Simulation summary

Crystal, System, Theory, Remark, Result
amorphous ternary oxide containing gallium and zinc in a mole ratio of 5 to 1, hydroxyl's H at interstitial H (charge -1; with two electrons trapped on metals), r2SCAN, "such values missed their lab check, which had only other elements; a learned potential made the glass; some sites may ionize in a larger cell; some sites aren't minima in HSE06; most sites include a lasting rearrangement of the glass", size of the quadrupole coupling C_Q of ²H (mean over 36 sites) 0.247 MHz; size of the quadrupole coupling C_Q of ²H (lowest of 36 sites) 0.100 MHz; size of the quadrupole coupling C_Q of ²H (highest of 36 sites) 0.310 MHz; scatter (1σ) of the size of the quadrupole coupling C_Q of ²H (over 36 sites) 0.054 MHz; size of the quadrupole coupling C_Q of ²H (mean over the 20 sites where its O is bonded to 2 Ga) 0.251 MHz; size of the quadrupole coupling C_Q of ²H (mean over the 6 sites where its O is bonded to 2 Ga and 1 Zn) 0.210 MHz
low-density a-InGaZnO4 model with ρ = 4.75 g·cm⁻³, H on metal at an O vacancy holding one H (charge -1; with two electrons trapped on metals), r2SCAN, "such values missed their lab check, which had only other elements; a learned potential made the glass; most sites may ionize in a larger cell; some sites aren't minima in HSE06; some sites include a lasting rearrangement of the glass; most sites are probably less stable than at charge +1", size of the quadrupole coupling C_Q of ²H (mean over 26 sites) 0.070 MHz; size of the quadrupole coupling C_Q of ²H (lowest of 26 sites) 0.045 MHz; size of the quadrupole coupling C_Q of ²H (highest of 26 sites) 0.098 MHz; scatter (1σ) of the size of the quadrupole coupling C_Q of ²H (over 26 sites) 0.013 MHz; size of the quadrupole coupling C_Q of ²H (mean over the 6 sites where it's bonded to 1 Ga) 0.073 MHz